First-principles data

ZnN (space group F$\bar{4}$3m)
functional: PET-OMat-S (machine-learned potential)
remark: without LO-TO splitting
highest Γ-point phonon frequency: 426 1/cm